Calculated properties

With r2SCAN, we obtain for LaYV2O6 (No. 11) a bulk modulus of 188 GPa.
Calculations on LaBe3H9 (No. 1) with r2SCAN yield a bulk modulus of 34 GPa.
With LDA, we obtain for YPd4HgCd (No. 65) a bulk modulus of 153 GPa.
With r²SCAN+rVV10, we obtain for AcCuAs2 (No. 44) a bulk modulus of 81 GPa.
With r2SCAN, we obtain for FeCo2P3 (No. 62) a bulk modulus of 213 GPa.
With r2SCAN, we obtain for Ba6Ga2O9 (No. 87) a bulk modulus of 74 GPa.
Calculations on Sr4MgSiTe2Se (No. 129) with r²SCAN+rVV10 yield a bulk modulus of 39 GPa.
Calculations on Ba2Th3As3S2 (No. 139) with r²SCAN+rVV10 yield a bulk modulus of 76 GPa.
Calculations on AgPt4Te4 (No. 164) with r²SCAN+D4 yield a bulk modulus of 74 GPa.
Calculations on Hf2ZrPbB5 (No. 187) with r2SCAN yield a bulk modulus of 125 GPa.
Calculations on ScTi8B18 (No. 191) with r2SCAN yield a bulk modulus of 252 GPa.
With r²SCAN+U, we obtain for spinel Co2SiO4 a bulk modulus of 212 GPa. Measurements on it find a bulk modulus of 210 GPa (γ (spinel), isothermal).
With r2SCAN, we obtain for RhTaO4 (Cmmm) a bulk modulus of 254 GPa.
With r2SCAN, we obtain for rock-salt CaSe a bulk modulus of 52 GPa. Measurements on CaSe (Fm-3m) find a bulk modulus of 49 GPa (rock-salt).
Calculations on Li5Au4 (No. 164) with LDA yield a bulk modulus of 68 GPa.
Calculations on Ti2W2C3N (No. 194) with r2SCAN yield a bulk modulus of 339 GPa.
With r²SCAN+U+rVV10, we obtain for NaNi2GaO6 (No. 25) a bulk modulus of 68 GPa.
Calculations on La5Si4 (P41212) with PBEsol yield a bulk modulus of 60 GPa.
With r2SCAN, we obtain for HfNi12Zn3 (No. 229) a bulk modulus of 193 GPa.
Calculations on TlAlTiGeO6 (No. 5) with r2SCAN yield a bulk modulus of 14 GPa.
With r2SCAN, we obtain for ZnTiN2 (Pna21) a bulk modulus of 171 GPa.
With r²SCAN+rVV10, we obtain for Bi2MoO5Cl2 (No. 13) a bulk modulus of 41 GPa.
Calculations on SrP3 (No. 12) with r2SCAN yield a bulk modulus of 51 GPa.
With r²SCAN+U, we obtain for CuMn2GaO6 (C2/c) a bulk modulus of 97 GPa.